Task: estimate the MACE-MPA-0 (machine-learned potential) result for Au4V (space group I4/mmm, no. 139) (+1.5% biaxial strain in the (001) plane).
Answer: energy difference ΔE with respect to the unstrained lattice 2.418 meV per atom and mean in-plane stress σ_∥ (positive = tensile) 1.407 GPa

Q: What does EDIP (force field) give for 27R-SiC (+1.6% biaxial strain in the (0001) plane)?
A: The energy difference ΔE with respect to the unstrained lattice is 8.237 meV per atom and the mean in-plane stress σ_∥ (positive = tensile) is 7.800 GPa.

Q: What does MACE-MPA-0 (machine-learned potential) give for V2CaO6 (space group C2/m, no. 12) (+1% uniaxial strain along [001]) (remark: doubtful: it relaxed to a cell whose proportions differ from the given one's by over 8%)?
A: The energy difference ΔE with respect to the unstrained lattice is 0.221 meV per atom and the stress along the uniaxial loading direction (positive for tension) is 0.441 GPa.

Q: What does PBEsol give for Sc2InAl3N6 (space group P-3m1) (+1.6% biaxial strain in the (0001) plane, other dimensions held)?
A: The energy difference ΔE with respect to the unstrained lattice is 8.663 meV per atom and the mean in-plane stress σ_∥ (positive = tensile) is 8.662 GPa.

Q: What does r2SCAN+SOC give for AlAgSe2 (space group P-4m2, no. 115) (+1.5% biaxial strain in the (001) plane)?
A: The energy difference ΔE with respect to the unstrained lattice is 2.206 meV per atom and the mean in-plane stress σ_∥ (positive = tensile) is 0.956 GPa.

Q: What does r2SCAN+rVV10 give for gamma-PbCsI3 (space group Pnma, no. 62) (-2.4% uniaxial strain along [100], other dimensions held)?
A: The energy difference ΔE with respect to the unstrained lattice is 1.835 meV per atom and the stress along the uniaxial loading direction (positive for tension) is -0.571 GPa.

Task: estimate the PBEsol result for w-AlN (-0.5% uniaxial strain along [0001]).
Answer: energy difference ΔE with respect to the unstrained lattice 0.250 meV per atom and stress along the uniaxial loading direction (positive for tension) -1.524 GPa

Q: What does PET-OMat-S (machine-learned potential) give for BiTiS2 (space group P-6m2, no. 187) (+5.4% shear strain between [11-20] and [0001])?
A: The energy difference ΔE with respect to the unstrained lattice is 2.652 meV per atom and the shearing stress is 0.714 GPa.

Q: What does PET-OMAD-S (machine-learned potential) give for rhombohedral Al4C3 (-2% biaxial strain in the (10-10) plane)?
A: The energy difference ΔE with respect to the unstrained lattice is 9.737 meV per atom and the mean in-plane stress σ_∥ (positive = tensile) is -6.985 GPa.

Q: What does PET-MAD-S 1.6 (machine-learned potential) give for ordered In0.75Al0.25N (space group P-43m, no. 215) (+2% biaxial strain in the (001) plane)?
A: The energy difference ΔE with respect to the unstrained lattice is 5.914 meV per atom and the mean in-plane stress σ_∥ (positive = tensile) is 3.261 GPa.

Task: estimate the r²SCAN result for Zn6SeSTe4 (space group I222, no. 23) (-0.8% biaxial strain in the (010) plane).
Answer: energy difference ΔE with respect to the unstrained lattice 1.089 meV per atom and mean in-plane stress σ_∥ (positive = tensile) -0.936 GPa

Q: What does LDA give for chalcopyrite ZnGeAs2 (space group I-42d) (+3.6% biaxial strain in the (001) plane)?
A: The energy difference ΔE with respect to the unstrained lattice is 17.46 meV per atom and the mean in-plane stress σ_∥ (positive = tensile) is 3.328 GPa.